- monoclinic Cu₂SnCdS₄ (C2): hybrid DFT (HSE06) calculated band-gap energy 0.00 eV [experiment: Cu2SnCdS4 (tetragonal, I-42m): band gap 1.38 eV]
- BaSrFe4Se6 (Amm2), no spin: DFT-PBE volume per atom 22.3 A^3/atom
- FeV₂O₆, free-standing 2D crystal: BLYP calculated band-gap energy 0.00 eV
- tetragonal tungsten digermanide (I4/mmm), +1.5% uniaxial strain along [001], other dimensions held: MACE-MPA-0 (machine-learned potential) strain-induced change in total energy 3.338 meV/atom, uniaxial stress (tension positive) 4.398 GPa
- InGa3AlSb5 (Imm2): SevenNet-0 (machine-learned potential) Debye temperature derived from elastic moduli 181.5 K
- hcp cobalt, +0.8% biaxial strain in the (0001) plane: MEAM (force field) lowest ω_opt(Γ) (< 0 if imaginary) 159.0 cm⁻¹
- Mg2ZrTiO6 (P4/mmm): rigid-ion Morse (force field) Hill shear modulus 93.13 GPa, Hill Young's modulus E_H 237.5 GPa, elastic tensor component C11 299.7 GPa, elastic tensor component C12 147.7 GPa, elastic tensor component C13 79.77 GPa, elastic tensor component C33 372.4 GPa
- monoclinic TaTiGe₂Si₂ (C2): DFT-PBEsol volume per atom 14.9 A^3/atom
- Ba3CdP2O (P4/mmm): DFT-PBE lowest ω_opt(Γ) (< 0 if imaginary) -118.9 cm⁻¹
- cubic AgTi₃ (Pm-3m), -1% biaxial strain in the (001) plane: DFT-PBEsol D(E) averaged from about 0.2 eV below to about 0.2 eV above E_F 1.847 states/eV per atom, ⟨v_F⟩ 1.589 10⁵ m/s
- tetragonal Al₂BiLaO₆ (P4₂/mcm): DFT-PBE volume per atom 11.1 A^3/atom
- 3C-silicon carbide, +1% biaxial strain in the (001) plane: PBE0 calculated E_g (direct) 6.405 eV [experiment: unstrained SiC (3C, F-43m): smallest direct gap 6.0 eV (298 K)]
- cubic MnN₂O₆ (Pa-3), +2% uniaxial strain along [111]: DFT-PBEsol (remark: doubtful) CBM effective mass 2.90 m0
- tetragonal In₂NAs (P-4m2): PET-OMAD-S (machine-learned potential) (remark: without LO-TO splitting) top zone-centre optical mode 411 cm⁻¹
- monoclinic VTa₄TiC₄ (C2/m): DFT-PBE D(E) averaged from about 0.2 eV below to about 0.2 eV above E_F 0.256 states/eV per atom
- TiCoCuAl (P4mm): DFT-PBEsol D(E) averaged from about 0.2 eV below to about 0.2 eV above E_F 0.701 states/eV per atom, ⟨v_F⟩ 3.024 10⁵ m/s